[r2SCAN+rVV10] amorphous SiO₂ with 4.1 OH/nm², reaction O-H* + MoO2Cl2 → O-MoO2Cl* + HCl at a full inhibitor layer of butanoic acid (bound by nPrCOOH + OH* → C4H7O2* + H2O; 3.4 per nm²), slab cell with a surface area of 1.45 nm² (remark: an unconfirmed saddle; one patch of a glass that a learned potential made; the slab has a lower form): reacting H-Cl distance at the transition state = 1.41 Å, reacting Mo-O distance at the transition state = 2.09 Å, reacting O-H distance at the transition state = 1.42 Å, reacting Mo-Cl distance at the transition state = 2.80 Å